A neutral vacant zirconium site (Va_Zr) (next to 1 Hf, 12 Zn and 3 Zr) in ordered Hf₀.₂₅Zr₀.₇₅Zn₂ [P3m1] (36-site supercell) was studied in PBEsol, where its density of states within about 0.4 eV of the Fermi energy equals 0.853 states/eV per atom.
Within HSE06, a neutral Ag-on-Sc antisite in ScAg2Sb [P4/mmm] (32-atom cell) is found to have a density of states within about 0.4 eV of the Fermi energy of 0.263 states/eV per atom.
Within HSE06, neutral interstitial boron (Bᵢ) in ZnV₈ [I4/mmm] (27-site supercell) is found to have a density of states within about 0.4 eV of the Fermi energy of 0.813 states/eV per atom.
Within SOGGA, Ag₇ZnLa₂ [Amm2] is found to have a density of states within about 0.4 eV of the Fermi energy of 0.608 states/eV per atom.
Within HSE06, a bismuth atom occupying a calcium lattice site (Bi_Ca) in Cu₂CaO₃ [Pmmn] (1 in every 8 substituted) (remark: doubtful: the cells may differ in a second way, such as a distortion that only some of them made, so their differences needn't come from the stated change) is found to have a density of states within about 0.4 eV of the Fermi energy of 0.134 states/eV per atom.
Within optB88-vdW, a neutral S-on-Ti antisite (next to 6 S) in Ti2Pt3S5Se5 [P3m1] (45-atom cell) is found to have a density of states within about 0.4 eV of the Fermi energy of 0.258 states/eV per atom.
An aluminum atom occupying a nickel lattice site (Al_Ni) (next to 6 Cu and 6 Ni) in Cu₂NiCo [P3m1] (with 12.5% aluminum) was studied in HSE06 (remark: doubtful: the cell isn't fully relaxed), where its density of states within about 0.4 eV of the Fermi energy equals 0.298 states/eV per atom, its spin polarization near the Fermi level equals -5.83 %, its total spin moment m_s of the cell equals 19 Bohr magnetons and its maximum site-projected spin moment equals 2.136 Bohr magnetons.
TiW₂HfO₈ [Imm2] was studied in r²SCAN+D3(BJ), where its density of states within about 0.4 eV of the Fermi energy equals 0.371 states/eV per atom.
Within optB86b-vdW, an iron atom occupying a nickel lattice site (Fe_Ni) in NiZr₂Ge₂ [C2/m] (1 in every 6 substituted) is found to have a density of states within about 0.4 eV of the Fermi energy of 0.565 states/eV per atom.
O substituting for C (site 2 of 2) in Ta4AlC3 [P63/mmc] (16.7% O) was studied in PBEsol (remark: doubtful: the cells may differ in a second way, such as a distortion that only some of them made, so their differences needn't come from the stated change), where its density of states within about 0.4 eV of the Fermi energy equals 0.353 states/eV per atom.
Neutral interstitial oxygen (Oᵢ) in GaInNAs [Cm] (32-site supercell) was studied in BEEF-vdW, where its density of states within about 0.4 eV of the Fermi energy equals 0.124 states/eV per atom.
A neutral native tungsten interstitial (Wᵢ) in W₃NbS₆Se₂ [P6̄m2] (36-site supercell) was studied in r²SCAN+rVV10, where its density of states within about 0.4 eV of the Fermi energy equals 0.199 states/eV per atom.